| compound | symmetry | system | experiment | method | remark | result |
|---|---|---|---|---|---|---|
| Y<sub>3</sub>Si<sub>4</sub> | #63 | - | - | HISS | - | electronic DOS in a window of about ±0.4 eV centered on the Fermi energy 0.271 states/eV per atom |
| Zr4RuRh | P4/mmm | - | - | PBEsol | - | C<sub>33</sub> 202.7 GPa; C<sub>44</sub> 66.88 GPa; Poisson's ratio from the Hill-averaged bulk and shear moduli 0.310; polycrystalline P-wave velocity 5.253 km/s; shear sound speed (polycrystalline) 2.756 km/s; Debye temperature from elastic wave velocities 346.6 K |
| Cs<sub>2</sub>NaTlF<sub>6</sub> | #225 | O atom occupying a F lattice site (OF), 16.7% O-doped | - | HSE06 | - | total spin moment per cell 1 μB; maximum local spin moment 0.971 μB |
| YCo<sub>2</sub>AlC | #63 | - | - | PBEsol | - | Debye temperature from elastic wave velocities 486.6 K |
| (110) Ca<sub>5</sub>Zn<sub>4</sub>Ge surface | #123 | 10.1 Å thick film | - | r2SCAN | - | electronic DOS in a window of about ±0.2 eV centered on the Fermi energy 0.675 states/eV per atom |
| Sr<sub>5</sub>N<sub>2</sub>Se<sub>2</sub> | #12 | - | - | r2SCAN | - | Debye temperature from elastic wave velocities 257.2 K |
| Al<sub>3</sub>GaTe<sub>10</sub> | #8 | - | - | r²SCAN+rVV10 | doubtful | hole effective mass (harmonic mean over directions) 0.489 mₑ |
| Cu3Au-type Pd<sub>3</sub>Sn | - | Zn atom occupying a Sn lattice site (ZnSn), substitution level 1/8 | - | MACE-MPA-0 (machine-learned potential) | - | substitution energy 0.78 eV |
| Hf<sub>8</sub>Ni<sub>4</sub>As<sub>3</sub>P | #8 | - | - | OFR2 | - | electronic DOS in a window of about ±0.4 eV centered on the Fermi energy 0.629 states/eV per atom |
| Y<sub>8</sub>C<sub>3</sub>NSe<sub>4</sub> | #166 | Te atom occupying a Se lattice site (TeSe) (site 1 of 2), substitution level 1/8 | - | MS-B86bl | - | electronic DOS in a window of about ±0.4 eV centered on the Fermi energy 0.172 states/eV per atom |
| ScNi<sub>2</sub>Al<sub>3</sub> | #194 | Cu atom occupying a Ni lattice site (CuNi), substitution level 1/16 | - | r²SCAN-L | - | electronic DOS in a window of about ±0.4 eV centered on the Fermi energy 0.426 states/eV per atom |
| Te<sub>2</sub>As<sub>2</sub>Se | #166 | - | - | rVV10 | - | lowest q = 0 optical phonon frequency ν<sub>opt</sub> (minus sign if imaginary) 37.92 cm-1 |
| ytterbium dirhodium disilicide | #139 | neutral vacant Rh site (VRh), 25-atom cell, chemical potentials of the pure elements | - | r2SCAN | - | E<sub>form</sub> 3.09 eV |
| Mg<sub>3</sub>TiTa<sub>3</sub>N<sub>8</sub> | #166 | neutral vacant Ta site (VTa), 30-atom cell, chemical potentials of the pure elements | - | HSE06 | doubtful: it includes the strain energy of another functional's geometry | E<sub>form</sub> 9.35 eV |
| Bi<sub>2</sub>Sb<sub>4</sub>S<sub>4</sub>Te<sub>5</sub> | - | sheet | - | r2SCAN | - | E<sub>vac</sub> − E<sub>CBM</sub> 4.52 eV |
| In<sub>3</sub>AlSb<sub>4</sub> | #156 | - | - | MS-B86bl | doubtful: the gap is so narrow that the bands may be crossed or inverted | computed bandgap energy 0.14 eV |
| Sn<sub>5</sub>HgSe<sub>6</sub> | #12 | - | - | PBEsol | - | lowest q = 0 optical phonon frequency ν<sub>opt</sub> (minus sign if imaginary) 33.79 cm-1 |
| MgCd<sub>4</sub>Zn<sub>3</sub>S<sub>8</sub> | #156 | In atom occupying a Zn lattice site (InZn) (site 3 of 3), 16.7% In-doped | - | r2SCAN | doubtful: the moment doesn't fit the electron count, so bands are partly filled on this k-mesh | total spin moment per cell 0.714 μB; maximum local spin moment 0.195 μB |
| Ca<sub>3</sub>CrN<sub>3</sub> | #63 | neutral vacant Cr site (VCr), cell size N<sub>atoms</sub> = 28 | - | r2SCAN | - | mean outward NN displacement Δr around the defect 0.362 Å; maximum host-atom displacement Δr<sub>max</sub> 0.376 Å |
| Zr<sub>3</sub>PtCu<sub>2</sub>Al<sub>3</sub> | #157 | neutral vacant Zr site (VZr), 27-atom cell, chemical potentials of the pure elements | - | rev-vdW-DF2 | doubtful: it includes the strain energy of another functional's geometry | E<sub>form</sub> 3.61 eV |
| zinc-blende gallium mononitride | #216 | Ir atom occupying a Ga lattice site (IrGa), substitution level 1/16 | undoped GaN (cubic, F-43m): band gap = 3.23 eV (300 K) | HSE06 | - | computed widest band gap in the vicinity of the Fermi level 0.889 eV; computed energy gap between occupied and unoccupied states 0.476 eV; total spin moment per cell 2 μB; maximum local spin moment 1.181 μB |
| (10-10) SrSn<sub>2</sub>Se<sub>3</sub> surface | #164 | 11.1 Å thick film | - | HSEsol | - | E<sub>vac</sub> − E<sub>CBM</sub> 4.19 eV |
| ZrTaCo<sub>4</sub> | #216 | Ti atom occupying a Zr lattice site (TiZr), substitution level 1/4 | - | r2SCAN | - | electronic DOS in a window of about ±0.4 eV centered on the Fermi energy 1.062 states/eV per atom; spin polarization near E<sub>F</sub> 0.54 %; total spin moment per cell 20.09 μB; maximum local spin moment 1.548 μB |
| Nb2WMo8 | C2/m | (001) surface, 6.8 Å film | - | rev-vdW-DF2 | doubtful: it includes the strain energy of another functional's geometry | surface energy γ 3.44 J/m2 |
| Ba2YAuO6 | Fm-3m | neutral Y-on-Au antisite, 40-atom cell | - | HSE06 | doubtful | computed widest band gap in the vicinity of the Fermi level 2.957 eV |
| (001) ZrPtSi<sub>2</sub> surface | #63 | 7.8 Å thick film | - | HISS | - | WF 4.47 eV |
| HfPdAs | #189 | - | - | HSE06 | - | computed bandgap energy 0.00 eV |
| PtPd<sub>3</sub>Ag<sub>2</sub> | #11 | - | - | PET-OMat-S (machine-learned potential) | - | E<sub>form</sub> -0.04 eV per atom |
| (11-20) PtPd<sub>3</sub> surface | #187 | 8.2 Å thick film | - | HSE06 | doubtful | electronic DOS in a window of about ±0.2 eV centered on the Fermi energy 1.240 states/eV per atom |
| (010) Sc<sub>2</sub>Pt<sub>4</sub>AlGe surface | #38 | 7.0 Å thick film | - | r2SCAN | - | WF 3.92 eV |
| Rh14CuAl | P4/mmm | - | - | r²SCAN+D3(BJ) | - | electronic DOS in a window of about ±0.4 eV centered on the Fermi energy 1.240 states/eV per atom |
| AsSeCl | #156 | - | - | AFQMC | - | atomisation energy per atom 2.684 eV per atom |